PET-OMat-S (machine-learned potential) run on Ge₃Si₃N₈ (P6̄, no. 174), +1% axial strain along [0001] at fixed cross-section finished: elastic strain energy = 1.583 meV/atom, uniaxial stress (+ tensile, − compressive) = 4.336 GPa
SevenNet-l3i5 (machine-learned potential) run on Fe₂CoNi₃B₆ (Amm2, no. 38), -0.75% equibiaxial strain in (010) finished: elastic strain energy = 0.978 meV/atom, mean in-plane normal stress in the tension-positive convention = -2.625 GPa
PET-MAD-S 1.6 (machine-learned potential) run on TaNbS₈ (P422, no. 89), shear strain of +2.4% between the [100] and [001] directions finished: elastic strain energy = 1.540 meV/atom, τ_shear = 1.063 GPa
HSE06@PBE run on K₅NaSe₃ (P6̄2m, no. 189), under 6 GPa finished: computed lowest direct band-gap energy E_dir = 1.977 eV